Calculated properties

ordered Sc$_{0.125}$Al$_{0.875}$N (Cm), Ru$_{\mathrm{Al}}$, chemically ordered alloy, 2a site, 4 N neighbors, mean bond length 1.91 Å | r²SCAN | Q$_{Bader}$(Ru), q = +3: 1.64 e | Q$_{Bader}$(Ru), q = +2: 1.48 e | Q$_{Bader}$(Ru), q = +1: 1.27 e | Q$_{Bader}$(Ru), q = 0: 1.03 e | Q$_{Bader}$(Ru), q = -2: 0.35 e | Q$_{Bader}$(Ru), q = -3: -0.15 e
InSb-I, Ru$_{\mathrm{In}}$ | r²SCAN+rVV10 | Q$_{Bader}$(Ru), q = +1: -0.22 e | Q$_{Bader}$(Ru), q = 0: -0.24 e
hafnon (HfO$_4$Si), Ru$_{\mathrm{Hf}}$ | r²SCAN (remark: this charge state isn't settled) | Q$_{Bader}$(Ru), q = 0: 2.06 e | Q$_{Bader}$(Ru), q = -2: 1.22 e
HfO2 (Pca21), Ru on Hf's site | r²SCAN | Q$_{Bader}$(Ru), q = -2: 1.15 e | Q$_{Bader}$(Ru), q = -4: 0.38 e
Ta3N5 (Cmcm), Ru on Ta's site, on the 8f site with 6 N neighbours at a mean 2.09 Å | r²SCAN | Q$_{Bader}$(Ru), q = +3: 1.33 e | Q$_{Bader}$(Ru), q = 0: 1.71 e | Q$_{Bader}$(Ru), q = -1: 1.49 e | Q$_{Bader}$(Ru), q = -2: 1.29 e | Q$_{Bader}$(Ru), q = -3: 1.13 e
corundum (Al$_2$O$_3$), Ru$_{\mathrm{Al}}$ | r²SCAN | Q$_{Bader}$(Ru), q = +2: 2.17 e | Q$_{Bader}$(Ru), q = +1: 1.88 e | Q$_{Bader}$(Ru), q = 0: 1.50 e | Q$_{Bader}$(Ru), q = -1: 1.02 e | Q$_{Bader}$(Ru), q = -5: -1.52 e
4H-CSi, Ru$_{\mathrm{C}}$, lattice site of multiplicity 2 and Wyckoff letter a, bonded to 4 Si, bond lengths averaging 1.89 Å | r²SCAN | Q$_{Bader}$(Ru), q = +3: -0.60 e | Q$_{Bader}$(Ru), q = +2: -1.05 e | Q$_{Bader}$(Ru), q = +1: -1.48 e | Q$_{Bader}$(Ru), q = 0: -2.31 e | Q$_{Bader}$(Ru), q = -1: -2.10 e | Q$_{Bader}$(Ru), q = -2: -2.02 e
ordered Ga$_{0.125}$Al$_{0.875}$N (Cm), Ru$_{\mathrm{Al}}$, ordered alloy, Wyckoff position 4b, coordinated by 4 N at an average distance of 1.89 Å | r²SCAN | Q$_{Bader}$(Ru), q = +3: 1.65 e | Q$_{Bader}$(Ru), q = +2: 1.47 e | Q$_{Bader}$(Ru), q = +1: 1.26 e | Q$_{Bader}$(Ru), q = 0: 1.03 e | Q$_{Bader}$(Ru), q = -2: 0.36 e
Cu$_2$O (Pn-3m), Ru$_{\mathrm{i}}$ | r²SCAN | Q$_{Bader}$(Ru), q = -1: 0.11 e
wurtzite CdS, Ru$_{\mathrm{Cd}}$ | r²SCAN+rVV10 | Q$_{Bader}$(Ru), q = +2: 0.86 e | Q$_{Bader}$(Ru), q = +1: 0.80 e | Q$_{Bader}$(Ru), q = -1: 0.53 e
2H-S$_2$W (P6$_3$/mmc), Ru$_{\mathrm{i}}$ | r²SCAN+rVV10 | Q$_{Bader}$(Ru), q = +2: 0.74 e | Q$_{Bader}$(Ru), q = -1: 0.31 e | Q$_{Bader}$(Ru), q = -2: 0.23 e
tetragonal GeO$_2$, Ru$_{\mathrm{i}}$ | r²SCAN | Q$_{Bader}$(Ru), q = +4: 1.78 e | Q$_{Bader}$(Ru), q = +3: 1.44 e | Q$_{Bader}$(Ru), q = +2: 1.09 e
rhombohedral AlF$_3$, Ru$_{\mathrm{i}}$ | r²SCAN (remark: the guest may have taken a host atom's site) | Q$_{Bader}$(Ru), q = +4: 2.24 e | Q$_{Bader}$(Ru), q = +3: 1.84 e
wurtzite AlN, Ru$_{\mathrm{Al}}$ | r²SCAN | Q$_{Bader}$(Ru), q = +3: 1.65 e | Q$_{Bader}$(Ru), q = +2: 1.47 e | Q$_{Bader}$(Ru), q = +1: 1.25 e | Q$_{Bader}$(Ru), q = 0: 1.02 e | Q$_{Bader}$(Ru), q = -2: 0.33 e | Q$_{Bader}$(Ru), q = -3: -0.24 e
Al$_5$O$_{12}$Y$_3$ garnet, Ru$_{\mathrm{Y}}$ | r²SCAN (remark: this charge state isn't settled) | Q$_{Bader}$(Ru), q = +3: 2.13 e | Q$_{Bader}$(Ru), q = +1: 1.74 e | Q$_{Bader}$(Ru), q = 0: 1.50 e
ZnTe (F-43m), Ru on Zn's site | r²SCAN+rVV10 | Q$_{Bader}$(Ru), q = +2: 0.14 e | Q$_{Bader}$(Ru), q = +1: 0.15 e | Q$_{Bader}$(Ru), q = 0: 0.14 e | Q$_{Bader}$(Ru), q = -1: 0.08 e